crystal	case	method	remark	result
the aqueous conversion of [MoO2(C6H5O)(OH)(H2O)2] (distorted octahedral, singlet, ligand bound by 1 phenolic O) to [MoO2(C6H6O)(OH)2] (trigonal bipyramidal, singlet, ligand bound by 1 phenolic OH)	balanced by liquid water; ligand, in any protonation state: phenolate	ωB97M-V/SMD//B3LYP-D4 with no outer waters	not checked against measurements	ΔG° at 25 °C 3.1 kJ mol⁻¹
(111) face of TiN with a complete fluorine adlayer in the bulk-continuation nitrogen sites	MoF6 adsorbed, simulation cell cross-section 0.93 nm²	optB88-vdW//r²SCAN+rVV10	not checked against measurements; includes a rearrangement of the surface	energy of molecular adsorption, with negative values meaning bound -1.76 eV